Simulation summary

With PBEsol, we obtain for a (100)-oriented ordered In0.6Al0.4P surface (No. 5) (film 13.5 angstroms in thickness) a CBM depth below vacuum of 4.14 eV.
With PBEsol, we obtain for a (100)-oriented ScZrTaO6 surface (No. 102) (film 7.2 angstroms in thickness) a CBM depth below vacuum of 4.27 eV.
Calculations on a (010)-oriented Mg3SSe2 surface (No. 9) (film 6.2 angstroms in thickness) with PBEsol yield a CBM depth below vacuum of 3.24 eV.
With HSE06, we obtain for a (100)-oriented Mg2C3 surface (No. 12) (film 4.7 angstroms in thickness) a CBM depth below vacuum of 2.45 eV.
Calculations on a (010)-oriented Cu2ZnSnSeTe3 surface (No. 8) (film 8.5 angstroms in thickness) with GAM yield a CBM depth below vacuum of 3.52 eV.
With r2SCAN, we obtain for a (100)-oriented Ag3PSe4 surface (No. 31) (film 3.9 angstroms in thickness) a CBM depth below vacuum of 3.99 eV.
Calculations on a (100)-oriented Sr2BeP2 surface (No. 36) (film 7.9 angstroms in thickness) with r2SCAN yield a CBM depth below vacuum of 2.79 eV.
Calculations on a (11-20)-oriented RbGeSbBr6 surface (No. 149) (film 3.6 angstroms in thickness) with HLE16 yield a CBM depth below vacuum of 4.97 eV.
With HSE12s, we obtain for a (100)-oriented CaCu2GeSe4 surface (No. 121) (film 15.2 angstroms in thickness) a CBM depth below vacuum of 3.78 eV.
With TASK, we obtain for a two-dimensional crystal of Hf2TiSe6 a CBM depth below vacuum of 5.00 eV.
With HSE06+D3, we obtain for a two-dimensional crystal of ordered GaTe0.5Se0.5 (No. 186) (1 monolayer) (remark: doubtful) a CBM depth below vacuum of 3.86 eV.
With r2SCAN, we obtain for a two-dimensional crystal of 2H-CdI2 (3 monolayers) a CBM depth below vacuum of 3.78 eV.